First-principles data

formula	symmetry	case	theory	result
monoclinic LiInCaS₃	C2/m, #12	-	r2SCAN	calculated E_g 1.92 eV
tetragonal Ti₃VC₂N₂	P4/mmm, #123	-	SevenNet-0 (machine-learned potential)	lowest optical-branch frequency at the BZ center (negative for an imaginary mode) 171.9 cm⁻¹
orthorhombic TaSr₂NO₃	Cmcm, #63	-	MACE-MPA-0 (machine-learned potential)	lowest optical-branch frequency at the BZ center (negative for an imaginary mode) -75.83 cm⁻¹
monoclinic SnLi₂K₂Se₄	C2/m, #12	-	HSE12	calculated E_g (direct) 1.450 eV
Ga3Al2P2Sb3	R3m	-	PET-MAD-S 1.6 (machine-learned potential)	volume per atom 25.3 A^3/atom
cubic GaCo₂Ge	Fm-3m, #225	-	optB88-vdW	average DOS within approximately ±0.2 eV of the Fermi level 0.418 states/eV per atom; average band velocity magnitude at E_F 4.610 10⁵ m/s; near-E_F spin polarization 27.33 %; largest atomic spin magnetic moment 0.637 Bohr magnetons
orthorhombic Sn₂CN₄	Aea2, #41	-	HSE06	calculated E_g 2.95 eV
monoclinic ZrHf₂S₆	Cm, #8	uniaxially strained by +1% along [100]	AM05	calculated E_g (direct) 1.087 eV